{"formula": "calcite-type InBO3", "sg": "#167", "xc": "a thermal average over PBEsol's bands (fitted to HSE06's)", "m*_cond (electrons, HSE06 bands) [m_0]": 0.458, "m*h,cond (HSE06 bands) [m_0]": 1.654}
{"formula": "Ag2CdSiO4", "sg": "#82", "xc": "HSE06 with independent particles", "ion-clamped IPA dielectric constant computed on HSE06 bands": 3.79, "HSE06 absorption coefficient at 248 nm [per μm]": 17.10}